DFT results

Crystal & Space group & Case & Functional & Remark & Result \\
\hline
pristine molybdenum (110) substrate & - & surface Mo atom (bonded to 10 Mo, and to 2 F of the adsorbate; level with the adsorbate-free surface's top heavy atom; one of 2 alike) beside reacted SF4 (split into S (on Mo) and 4 × F (on Mo)), adsorption density 0.89 nm⁻² & r2SCAN on r2SCAN+rVV10 geometries & other products may be lower & ground-state partial charge on Mo from Bader analysis 0.34 e; final-state partial charge on Mo from Bader analysis, including the charge of the core hole -0.06 e \\
aminated m-HfO$_2$(001) with 3.8 bridging NH$_2$/nm² and 3.8 bridging OH/nm² & - & Mo atom (bonded to 2 O and 2 Cl, and to O of the surface) of intact adsorbed MoO2Cl2, adsorption density 0.95 nm⁻² & r2SCAN on r2SCAN+rVV10 geometries & the surface is metastable, as it has a lower form & ground-state partial charge on Mo from Bader analysis 2.55 e \\
pristine tantalum (110) substrate & - & Mo atom (in F4Mo; bonded to 4 F, and to 2 Ta of the surface) of reacted MoF6 (split into F4Mo (on Ta) and 2 × F (on Ta)), adsorption density 0.81 nm⁻² & r2SCAN on r2SCAN+rVV10 geometries & other products may be lower & ground-state partial charge on Mo from Bader analysis 1.04 e; final-state partial charge on Mo from Bader analysis, including the charge of the core hole 0.72 e; screening electrons gained by the adsorbate with the core hole (Bader count, which overstates charge transfer) 1.23 \\
extra Mo atom in densified amorphous SiO$_2$ & - & q = +2, average of the lowest-energy sites of the cells & r²SCAN & the glass is a bond-switching model & net Bader charge of Mo 1.50 e; M$_{tot}$ 4 μ_B \\
amorphous Ge$_2$As$_3$Se$_5$ with one added Mo atom & - & q = +2, average of the lowest-energy sites of the cells & r²SCAN & a learned potential made the glass; the guest binds to a flaw of the glass in some cells & net Bader charge of Mo 1.13 e; M$_{tot}$ 2 μ_B \\
clean wurtzite ZnO(10$\bar{1}$0) & - & Mo atom (in ClMoO2; bonded to 2 O and Cl, and to 2 O of the surface) of reacted MoO2Cl2 (split into ClMoO2 (on O and Zn) and Cl (on Zn)), adsorption density 0.75 nm⁻² & r2SCAN on r2SCAN+rVV10 geometries & other products may be lower; less sure, as electrons probably drifted into a level that the hole pulls down & final-state partial charge on Mo from Bader analysis, including the charge of the core hole 2.33 e; screening electrons gained by the adsorbate with the core hole (Bader count, which overstates charge transfer) 0.71 \\
α-cristobalite SiO$_2$(101) surface with 4.9 single silanol groups per nm² & - & Mo atom (in a molecule with no bond to the surface; bonded to 12 C) of intact adsorbed Mo(C6H6)2, adsorption density 0.61 nm⁻² & r2SCAN on r2SCAN+rVV10 geometries & - & ground-state partial charge on Mo from Bader analysis 0.96 e; final-state partial charge on Mo from Bader analysis, including the charge of the core hole 0.80 e; screening electrons gained by the adsorbate with the core hole (Bader count, which overstates charge transfer) 0.07 \\
hydroxyl-terminated MgO(111) with 13.1 bridging OH groups per square nanometer & - & Mo atom (bonded to 2 O and 2 Cl, and to O of the surface) of intact adsorbed MoO2Cl2, adsorption density 1.09 nm⁻² & r2SCAN on r2SCAN+rVV10 geometries & a bond of the surface opens; less sure, as electrons probably drifted into a level that the hole pulls down & final-state partial charge on Mo from Bader analysis, including the charge of the core hole 2.18 e; screening electrons gained by the adsorbate with the core hole (Bader count, which overstates charge transfer) 0.55 \\
adsorbate-free Si(100) with buckled Si-Si dimers in a p(2×2) arrangement & - & Mo atom (in Cl3Mo; bonded to 3 Cl, and to 3 Si of the surface) of reacted MoCl5 (split into Cl3Mo (on Si) and 2 × Cl (on Si)), adsorption density 0.85 nm⁻² & r2SCAN on r2SCAN+rVV10 geometries & other products may be lower & ground-state partial charge on Mo from Bader analysis 0.98 e; final-state partial charge on Mo from Bader analysis, including the charge of the core hole 0.64 e; Mo atomic spin moment (ground state) 0.98 μ_B; spin magnetic moment localised on the molybdenum site with the core-level vacancy present 0.90 μ_B; screening electrons gained by the adsorbate with the core hole (Bader count, which overstates charge transfer) 0.97 \\
2H-molybdenum(IV) sulfide & P6$_3$/mmc, #194 & (C$_{S}$–Se$_{S}$) defect complex, 2H phase, at the experimental lattice parameters, q = 0 & r²SCAN & - & q$_{Bader}$(Mo) averaged over 3 atoms 1.9 Å from the defect center 1.28 e; q$_{Bader}$(S) averaged over 6 atoms 3.4 Å from the defect center -0.65 e; q$_{Bader}$(Mo) averaged over 3 atoms 3.7 Å from the defect center 1.26 e; q$_{Bader}$(S) averaged over 5 atoms 3.7 Å from the defect center -0.63 e \\
Mo(110)/a-SiO$_2$/Mo(110) stack with 1.8 extra O atoms per nm² & - & Mo atom (bonded to 1 O at 2.36 Å, 8 Mo at 2.52 to 3.05 Å and 1 La at 3.10 Å; bonded to the added La; in the electrode's outer plane) at La on Mo's site (1.6 Å into the amorphous SiO2 from the electrode's outer plane) in a stack & r²SCAN & one small model of the interface; the stack has a lower, rebuilt form; includes a wider rearrangement of the stack; atoms move off their sites & Bader partial charge q of molybdenum (ground state) -0.05 e \\